Simulation summary

r2SCAN+rVV10 run on a-Si3N4 with an areal density of 4.3 per nm² for NH2 and 4.3 per nm² for NH, CF3C2H4SH adsorbed, 1.16 nm² cell (remark: one patch of a glass that a learned potential made; the slab has a lower form) finished: closest approach of the molecule's H to any surface N atom = 2.03 angstrom, closest approach of the molecule's S to any surface H atom = 2.59 angstrom, net Bader charge of the adsorbed molecule = -0.05 e
r2SCAN+rVV10 run on AlN(0001) with three NH2 and one NH3 per four surface Al atoms, dicarbonyl(methylcyclopentadienyl)(nitrosyl)molybdenum adsorbed, 1.00 nm² cell (remark: the polar slab has an unscreened field) finished: closest approach of the molecule's H to any surface N atom = 2.33 angstrom, net Bader charge of the adsorbed molecule = -0.03 e
r2SCAN+rVV10 run on amorphous HfO2 with 6.7 OH per 100 Å² of surface, H2O adsorbed on a full inhibitor layer of butylamine (bound by BuNH2 + OH* → C4H10N* + H2O; 4.2 per nm²), 1.19 nm² cell (remark: one patch of a glass that a learned potential made) finished: closest approach of the molecule's H to any surface N atom = 1.58 angstrom, closest approach of the molecule's O to any surface H atom = 1.63 angstrom, closest approach of the molecule's H to any surface O atom = 2.23 angstrom, largest O-H bond stretch on adsorption = 9 %, net Bader charge of the adsorbed molecule = -0.07 e